DFT results

compound; space group; case; method; volume [A^3/atom]
orthorhombic HfFeP; Pnma; -; PBE; 14
orthorhombic CrAlF₅; Immm; -; PBEsol; 12
monoclinic NaLiMn₂S₄; Pm; -1.5% biaxial strain parallel to (001); MACE-MPA-0 (machine-learned potential); 22
monoclinic Sn₂Sb₂Se₅; Cm; -; PET-OMat-S (machine-learned potential); 29